GeI2 (space group P63mc), sheet, 4 layers
functional: rVV10
cleaving energy: 0.30 J/m2

Pd2Se3, neutral Pd vacancy in a sheet, 20-atom cell
functional: HSE06
remark: doubtful
net magnetic moment of the simulation cell (spin only): 0.500 μ_B
maximum spin magnetic moment on a single atom: 0.117 μ_B

Cr2La2C3 (space group C2/m)
functional: OFR2
density of states within about 0.4 eV of the Fermi energy: 0.692 states/eV per atom

ZrMgN2 (space group I4_1/amd), (1 0 1) slab, 4.0 Å film
functional: PBEsol
surface energy: 1.50 J/m2

Ag2ScYSr2S2Se4 (space group C2/m)
functional: PET-OMat-S (machine-learned potential)
average volume per atom: 24.1 Å³ per atom

TaZrC (space group C2/m), (1 1 0) slab, 12.1 Å film
functional: PBEsol
surface energy: 2.92 J/m2

MgAuIn, (110) film, about 9 Å thick
functional: HSE06
density of states within about 0.2 eV of the Fermi energy: 0.324 states/eV per atom

Co2AuCuSn4 (space group P-3m1), (10-10) surface, 10.5 Å film
functional: r2SCAN
E_vac − E_F: 4.40 eV

Be2Si2SbAs3 (space group C2)
functional: GW (G₀W₀@r2SCAN)
calculated energy gap: 1.49 eV

Co3Fe4 (space group R-3m), (0001) slab, 11.3 Å film
functional: PBEsol+DMFT
largest persistent d-electron local moment in the paramagnet: 2.813 μ_B
maximum instantaneous local moment of a d shell: 2.930 μ_B

AuSc5Mg4 (space group P4/mmm), neutral Sc-site vacancy (site 1 of 3), 40-atom cell
functional: r2SCAN
density of states within about 0.4 eV of the Fermi energy: 0.942 states/eV per atom

TaNb4Ga3 (space group I4/mcm), (101) surface, 4.5 Å film
functional: r2SCAN
E_vac − E_F: 4.15 eV

WAl (space group P4/nmm), (110) surface, 11.5 Å film
functional: r2SCAN
E_vac − E_F: 4.71 eV

Al2Ag2Sr (space group I4/mmm), (1 0 0) slab, 8.7 Å film
functional: r2SCAN
surface energy: 0.96 J/m2

Al2BAs3 (space group Imm2), (1 0 0) slab, 11.2 Å film
functional: HISS+SOC
conduction band minimum below the vacuum level: 4.13 eV

GaZr2Hf2Si (space group C2)
functional: r2SCAN
polycrystalline transverse sound velocity: 3.008 km s⁻¹
Debye temperature (elastic): 368.8 K

Ga2In2N3As (space group R3m), neutral N-site vacancy (next to 1 Ga and 3 In), 32-atom cell, from the pure elements
functional: PBEsol
formation energy: 1.75 eV

In2Pd8La (space group P-1), substitutional Ni impurity at the Pd site (site 4 of 4), 1 in 24
functional: PET-OMat-S (machine-learned potential)
ΔE_sub: 0.85 eV

PbMnTeO6 (space group P312), (11-20) slab, 5.1 Å film
functional: PBEsol+SOC
remark: not the ground state
net spin moment: 0.33 μ_B/atom

NbRb2O3F (space group I4mm), (1 0 0) slab, 6.0 Å film
functional: r2SCAN
surface energy: 0.74 J/m2

Sc2SrTe4 (space group P2_1/m), substitutional Bi impurity at the Te site (next to 3 Sc), 1 in 16
functional: r2SCAN
lattice parameter along the a axis: 4.269 Å
lattice constant b: 14.67 Å
lattice parameter c: 7.306 Å
average distance from the impurity site to the 3 nearest atoms: 2.965 Å
relative change in mean atomic volume: 0.102 %

Ni7W (space group P-6m2), substitutional Mn impurity at the Ni site (site 3 of 3), 1 in 21
functional: WC
density of states within about 0.4 eV of the Fermi energy: 1.259 states/eV per atom
spin polarization near the Fermi level: -8.83 %
net magnetic moment of the simulation cell (spin only): 3.87 μ_B
maximum spin magnetic moment on a single atom: 2.612 μ_B

CoIrTiSi (space group F-43m), (1 1 0) slab, 4.2 Å film
functional: r2SCAN+SOC
remark: not the ground state
net spin moment: 0.12 μ_B/atom

AlRu6Zr5 (space group Immm), neutral Zr-site vacancy (site 3 of 3), 24-atom cell, from the pure elements
functional: r2SCAN
formation energy: 4.87 eV